Calculated properties

| compound | case | functional | remark | C_Q (e²qQ/h) of ⁷¹Ga [MHz] |
|---|---|---|---|---|
| amorphous InGaZnO₄ with a low mass density of 5.53 g cm⁻³ | Ga atom (bonded to 4 O; 3.14 Å from the defect) at an O vacancy holding two H (charge +2; as one H on metal and a hydroxyl; the missing O was bonded to 1 In and 2 Ga; nearest metals Ga at 1.7 Å, In at 2.2 Å, Ga at 2.5 Å, Zn at 3.0 Å and Ga at 3.5 Å) | LAK on r2SCAN geometries | such values missed their lab check; a learned potential made the glass | -13.0 |